First-principles data

r2SCAN+rVV10 predicts that Ge<sub>2</sub>AlTaO<sub>6</sub> (No. 148) (R-3 configuration, 0% heteroatomic pairs) (remark: doubtful: it includes the strain energy of another functional's geometry) has a formation energy of -2.24 eV/atom. r2SCAN-L gives Mn<sub>4</sub>Fe<sub>2</sub>InGa (No. 47) a density of states within about 0.2 eV of the Fermi level of 0.864 states/eV per atom, a spin polarisation near the Fermi level of 1.89 % and a largest spin moment on one atom of 2.906 μB. DFT-PBEsol gives Mo<sub>6</sub>InSi (No. 123) (with the lattice vectors of Mo<sub>6</sub>AlSi) a density of states within about 0.2 eV of the Fermi level of 0.831 states/eV per atom, an elastic constant C11 of 274.3 GPa, an elastic constant C12 of 323.5 GPa, an elastic constant C13 of 240.0 GPa, an elastic constant C33 of 321.3 GPa and an elastic constant C44 of 74.06 GPa. DFT (LDA) predicts that AgAlGeO4 (I-4) (I-4 order with 33% unlike pairs) (remark: doubtful: it includes the strain energy of another functional's geometry) has a formation energy of -1.96 eV/atom.